Formula & Space group & Functional & Remark & Highest optical phonon frequency at Γ [cm⁻¹] \\
\hline
Ag3Ni5 & Cmmm & PBEsol & without LO-TO splitting & 259 \\
Sr3Ag2Zn2Sb4 & P-3m1 & SOGGA & without LO-TO splitting & 183 \\